Simulation summary

Within harmonic transition-state theory on RPBE//rev-vdW-DF2, loss of a C atom from COH* to the Ru(10-15) surface, leaving OH* + C* is found to have a log10 of the forward rate constant in s⁻¹ at 200 °C of 7.1, a log10 of the forward rate constant in s⁻¹ at 300 °C of 8.0, a log10 of the forward rate constant in s⁻¹ at 400 °C of 8.7 and a log10 kb (s⁻¹ per site, unit coverages) at 300 °C of -0.1. the reaction Mo((CH3)3CN)2* → Mo(CH3C(CH2)(CH3)N)((CH3)3CN)* + H* on Mo(111) was studied in harmonic transition-state theory on r2SCAN+rVV10//rev-vdW-DF2 (remark: the same calculation in rev-vdW-DF2 missed its lab check on barriers), where its log10 of the forward rate constant in s⁻¹ at 200 °C equals 5.9, its log10 of the forward rate constant in s⁻¹ at 300 °C equals 7.1, its log10 of the forward rate constant in s⁻¹ at 400 °C equals 8.0 and its log10 kb (s⁻¹ per site, unit coverages) at 300 °C equals 4.6. WO2F* dissociation to WOF* + O* at the (110) surface of tungsten was studied in harmonic transition-state theory on r2SCAN+rVV10//rev-vdW-DF2 (remark: the same calculation in rev-vdW-DF2 missed its lab check on barriers), where its log10 of the forward rate constant in s⁻¹ at 200 °C equals 12.3, its log10 of the forward rate constant in s⁻¹ at 300 °C equals 12.4, its log10 of the forward rate constant in s⁻¹ at 400 °C equals 12.5 and its log10 kb (s⁻¹ per site, unit coverages) at 300 °C equals 5.9. Rh(C2H5)F5* → RhF5* + C2H5* on Rh(111) was studied in harmonic transition-state theory on RPBE//rev-vdW-DF2 (remark: a much lower path may exist), where its log10 of the forward rate constant in s⁻¹ at 200 °C equals -5.6, its log10 of the forward rate constant in s⁻¹ at 300 °C equals -2.5, its log10 of the forward rate constant in s⁻¹ at 400 °C equals -0.3 and its log10 kb (s⁻¹ per site, unit coverages) at 300 °C equals -1.7. Within harmonic transition-state theory on rev-vdW-DF2, the reaction IrF6* + Si* → IrF5* + SiF* on Si-terminated IrSi(011) (axes b < a < c) (remark: this method missed its lab check on barriers; the path may rise further; only an estimate, as no saddle converged; further bonds break past the saddle) is found to have a base-10 logarithm of the per-site forward rate constant in s⁻¹ at 200 °C and unit coverages of 9.2, a base-10 logarithm of the per-site forward rate constant in s⁻¹ at 300 °C and unit coverages of 9.8, a base-10 logarithm of the per-site forward rate constant in s⁻¹ at 400 °C and unit coverages of 10.2 and a log10 kb (s⁻¹ per site, unit coverages) at 300 °C of -11.6. the reaction tmm* → CH2C(CH)CH2* + H* on Ru/Si-terminated CsCl-type RuSi(110) (tmm: trimethylenemethane) was studied in harmonic transition-state theory on rev-vdW-DF2 (remark: this method missed its lab check on barriers), where its log10 of the forward rate constant in s⁻¹ at 200 °C equals 2.5, its log10 of the forward rate constant in s⁻¹ at 300 °C equals 4.3, its log10 of the forward rate constant in s⁻¹ at 400 °C equals 5.5 and its log10 kb (s⁻¹ per site, unit coverages) at 300 °C equals 8.3. dissociation of adsorbed SiH2I2 into SiH2I* and I* on Si-terminated t-MoSi2(112) (tetragonal) was studied in harmonic transition-state theory on optB88-vdW//rev-vdW-DF2 (remark: the same calculation in rev-vdW-DF2 missed its lab check on barriers), where its log10 of the forward rate constant in s⁻¹ at 200 °C equals 10.1, its log10 of the forward rate constant in s⁻¹ at 300 °C equals 10.5, its log10 of the forward rate constant in s⁻¹ at 400 °C equals 10.7, its log10 kb (s⁻¹ per site, unit coverages) at 300 °C equals -1.5 and its log10 of the reaction probability per gas-surface collision at 300 °C equals -0.6. the reaction Ir(EtCp)(chd)* + O* → Ir(cyclo[CH2CHCHCHCHCH])(EtCp)* + OH* on Ir(211) (chd: 1,3-cyclohexadiene) was studied in harmonic transition-state theory on rev-vdW-DF2 (remark: this method missed its lab check on barriers; a much lower path may exist), where its base-10 logarithm of the per-site forward rate constant in s⁻¹ at 200 °C and unit coverages equals -6.1, its base-10 logarithm of the per-site forward rate constant in s⁻¹ at 300 °C and unit coverages equals -2.9, its base-10 logarithm of the per-site forward rate constant in s⁻¹ at 400 °C and unit coverages equals -0.6 and its log10 kb (s⁻¹ per site, unit coverages) at 300 °C equals -11.5. Within harmonic transition-state theory on rev-vdW-DF2, the decomposition RhCl(CO)* → Rh(CO)* + Cl* over MnP-structured RhSi (011), Si termination, axes b < a < c (remark: this method missed its lab check on barriers) is found to have a log10 of the forward rate constant in s⁻¹ at 200 °C of 9.1, a log10 of the forward rate constant in s⁻¹ at 300 °C of 9.7, a log10 of the forward rate constant in s⁻¹ at 400 °C of 10.2 and a log10 kb (s⁻¹ per site, unit coverages) at 300 °C of 7.9. the reaction Al(acac)I* → Al(acac)* + I* on Al/Ir-terminated IrAl(110) (acac: acetylacetonate) was studied in harmonic transition-state theory on r2SCAN+rVV10//rev-vdW-DF2 (remark: the same calculation in rev-vdW-DF2 missed its lab check on barriers; DFT didn't follow the whole path), where its log10 of the forward rate constant in s⁻¹ at 200 °C equals 12.2, its log10 of the forward rate constant in s⁻¹ at 300 °C equals 12.6, its log10 of the forward rate constant in s⁻¹ at 400 °C equals 12.9 and its log10 kb (s⁻¹ per site, unit coverages) at 300 °C equals 7.8. the reaction Ti(N(CH3)2)Cl2* → Ti(N(CH3)2)Cl* + Cl* on Si-terminated C54-TiSi2(111) was studied in harmonic transition-state theory on r2SCAN+rVV10//rev-vdW-DF2 (remark: the same calculation in rev-vdW-DF2 missed its lab check on barriers), where its log10 of the forward rate constant in s⁻¹ at 200 °C equals 7.0, its log10 of the forward rate constant in s⁻¹ at 300 °C equals 7.9, its log10 of the forward rate constant in s⁻¹ at 400 °C equals 8.5 and its log10 kb (s⁻¹ per site, unit coverages) at 300 °C equals 10.5. the reaction SiHN(C(CH3)(NCH(CH3)2))(CH(CH3)2)* → iPr-amd* + SiH* on Si-terminated CoSi2(111) (iPr-amd: N,N'-diisopropylacetamidinate) was studied in harmonic transition-state theory on RPBE//rev-vdW-DF2, where its log10 of the forward rate constant in s⁻¹ at 200 °C equals 5.1, its log10 of the forward rate constant in s⁻¹ at 300 °C equals 6.5, its log10 of the forward rate constant in s⁻¹ at 400 °C equals 7.5 and its log10 kb (s⁻¹ per site, unit coverages) at 300 °C equals 8.0. Within harmonic transition-state theory on rev-vdW-DF2, the reaction PtF6* + Si* → PtF5* + SiF* on Si-terminated PtSi(011) (axes b < a < c) (remark: this method missed its lab check on barriers; the surface itself rearranges; DFT didn't follow the whole path) is found to have a base-10 logarithm of the per-site forward rate constant in s⁻¹ at 200 °C and unit coverages of 4.2, a base-10 logarithm of the per-site forward rate constant in s⁻¹ at 300 °C and unit coverages of 5.6, a base-10 logarithm of the per-site forward rate constant in s⁻¹ at 400 °C and unit coverages of 6.6 and a log10 kb (s⁻¹ per site, unit coverages) at 300 °C of -14.4. Within harmonic transition-state theory on RPBE//rev-vdW-DF2, the elementary step Mo(NH3)Cl2* → Mo(NH3)Cl* + Cl* on β-Mo2N(001) (Mo/N termination) is found to have a log10 of the forward rate constant in s⁻¹ at 200 °C of 7.9, a log10 of the forward rate constant in s⁻¹ at 300 °C of 8.8, a log10 of the forward rate constant in s⁻¹ at 400 °C of 9.4 and a log10 kb (s⁻¹ per site, unit coverages) at 300 °C of 11.7. Al(N(CH3)2)(CH3)2* → Al(CH3)2* + N(CH3)2* on the Al-terminated Al3Ta(110) surface was studied in harmonic transition-state theory on r2SCAN+rVV10//rev-vdW-DF2 (remark: the same calculation in rev-vdW-DF2 missed its lab check on barriers), where its log10 of the forward rate constant in s⁻¹ at 200 °C equals 3.9, its log10 of the forward rate constant in s⁻¹ at 300 °C equals 5.6, its log10 of the forward rate constant in s⁻¹ at 400 °C equals 6.8, its log10 kb (s⁻¹ per site, unit coverages) at 300 °C equals 8.6 and its log10 of the reaction probability per gas-surface collision at 300 °C equals 0.0. Within harmonic transition-state theory on r2SCAN+rVV10//rev-vdW-DF2, the decomposition of chemisorbed or physisorbed SiF4 to surface-bound SiF3 and F on Ni/Si-terminated NiSi(111) (remark: the same calculation in rev-vdW-DF2 missed its lab check on barriers) is found to have a log10 of the forward rate constant in s⁻¹ at 200 °C of 3.4, a log10 of the forward rate constant in s⁻¹ at 300 °C of 4.9, a log10 of the forward rate constant in s⁻¹ at 400 °C of 5.9, a log10 kb (s⁻¹ per site, unit coverages) at 300 °C of -5.1 and a log10 of the reaction probability per gas-surface collision at 300 °C of -7.9. BHCl* dissociation to BCl* + H* at the (0001) surface of cobalt was studied in harmonic transition-state theory on rev-vdW-DF2 (remark: this method missed its lab check on barriers), where its log10 of the forward rate constant in s⁻¹ at 200 °C equals 13.0, its log10 of the forward rate constant in s⁻¹ at 300 °C equals 13.1, its log10 of the forward rate constant in s⁻¹ at 400 °C equals 13.1 and its log10 kb (s⁻¹ per site, unit coverages) at 300 °C equals 10.9. Within harmonic transition-state theory on r2SCAN+rVV10//rev-vdW-DF2, the elementary reaction Ta(NH)I2* + H* → Ta(NH)I* + HI* on ε-TaN(10-11) with N termination (remark: the same calculation in rev-vdW-DF2 missed its lab check on barriers; no saddle, and the path may rise further) is found to have a base-10 logarithm of the per-site forward rate constant in s⁻¹ at 200 °C and unit coverages of -18.8, a base-10 logarithm of the per-site forward rate constant in s⁻¹ at 300 °C and unit coverages of -13.3, a base-10 logarithm of the per-site forward rate constant in s⁻¹ at 400 °C and unit coverages of -9.5 and a log10 kb (s⁻¹ per site, unit coverages) at 300 °C of 8.8. Within harmonic transition-state theory on optB88-vdW//rev-vdW-DF2, the reaction CH3C(O)NCH* + O* → CH3C(O)NC* + OH* on the Cu(111) surface (remark: the same calculation in rev-vdW-DF2 missed its lab check on barriers) is found to have a base-10 logarithm of the per-site forward rate constant in s⁻¹ at 200 °C and unit coverages of 7.7, a base-10 logarithm of the per-site forward rate constant in s⁻¹ at 300 °C and unit coverages of 8.9, a base-10 logarithm of the per-site forward rate constant in s⁻¹ at 400 °C and unit coverages of 9.7 and a log10 kb (s⁻¹ per site, unit coverages) at 300 °C of 3.1. Within harmonic transition-state theory on r2SCAN+rVV10//rev-vdW-DF2, C2H6* dissociation to 2 CH3* on the Si/Ti termination of Ti5Si3(0001) (remark: the same calculation in rev-vdW-DF2 missed its lab check on barriers; run without spin, with rev-vdW-DF2's change with spin added; the program warned about an electronic state) is found to have a log10 of the forward rate constant in s⁻¹ at 200 °C of -5.4, a log10 of the forward rate constant in s⁻¹ at 300 °C of -2.2, a log10 of the forward rate constant in s⁻¹ at 400 °C of 0.0, a log10 kb (s⁻¹ per site, unit coverages) at 300 °C of -19.0 and a log10 of the reaction probability per gas-surface collision at 300 °C of -13.8.